Within r2SCAN, an H atom (neighbours Zn at 1.69 Å (which has 3 O), Zn at 1.72 Å (3 O), In at 2.34 Å (2 O); nearest O at 2.57 and 2.81 Å) at an O vacancy holding one H (charge -1; as H on metal; the missing O was bonded to 2 In and 2 Zn; nearest metals Zn at 1.7 Å, Zn at 1.9 Å, In at 2.7 Å, In at 2.7 Å and Ga at 3.2 Å) in amorphous InGaZnO4 generated with a cooling rate of 270 K/ps (remark: such values missed their lab check, which had only other elements; a learned potential made the glass; metals trap two of the electrons, and in HSE06 such forms are almost never as stable as charge +1; includes a lasting rearrangement of the glass) is found to have a quadrupole coupling C_Q of ²H of 0.050 MHz and a field-gradient asymmetry η of 0.60.